Calculated properties

| Compound | Case | Functional | Remark | Equilibrium charge state for any Fermi level position in the Si gap [e] |
|---|---|---|---|---|
| Si dangling bond with three O back-bonds plus an added Cl atom near the interface between SiO2 and Si(001), model 2 | 2.6 angstroms inside the SiO2 (amorphous) from interface 1 | HSE06 | one site in one model; shallow levels aren't counted; a lower structure may be missing | 0.00 |